Simulation summary

| Crystal | Symmetry | measured | Theory | Result |
|---|---|---|---|---|
| Mn6AlSi | P4/mmm | - | r2SCAN meta-GGA | saturation magnetisation μ_0M_s 0.35 T; Fermi-level spin polarization -77 % |
| YFe5Al7 | Imm2 | YFe5Al7 (I4/mmm): saturation moment per atom 0.446 μB (iron magnetization per formula unit) | r2SCAN meta-GGA | saturation magnetisation μ_0M_s 0.65 T; Fermi-level spin polarization -23 % |
| Fe6AlSi | Cmmm | Fe3Al0.5Si0.5 (alloy): saturation moment per atom 1.38 μB (10 K, spontaneous magnetisation, vibrating sample magnetometer) | r2SCAN meta-GGA | saturation magnetisation μ_0M_s 1.80 T; Fermi-level spin polarization 18 % |
| CsTl2V3F12 | R-3m | - | r2SCAN+U | saturation magnetisation μ_0M_s 0.23 T |
| CsRb2CeCl6 | P21/c | - | r2SCAN+U | saturation magnetisation μ_0M_s 0.031 T |
| Tl2InPuBr6 | P21/c | - | r2SCAN+U | saturation magnetisation μ_0M_s 0.16 T |
| Eu3CrO6 | Cmc21 | - | r2SCAN meta-GGA | saturation magnetisation μ_0M_s 1.67 T; Fermi-level spin polarization 100 % |
| ScMnFeGe2 | I-4m2 | - | r2SCAN meta-GGA | saturation magnetisation μ_0M_s 0.76 T; Fermi-level spin polarization 28 % |
| Y5Rh15B4 | P4/mmm | - | r2SCAN meta-GGA | saturation magnetisation μ_0M_s 0.031 T; Fermi-level spin polarization 0.0 % |
| La3CuSi2 | Pnma | - | r2SCAN meta-GGA | saturation magnetisation μ_0M_s 0.14 T; Fermi-level spin polarization 61 % |
| CsK2CeI8 | P2/m | - | r2SCAN+rVV10 | saturation magnetisation μ_0M_s 0.006 T; Fermi-level spin polarization 88 % |
| KCdNpCl6 | P-31c | - | r2SCAN+rVV10 | saturation magnetisation μ_0M_s 0.17 T |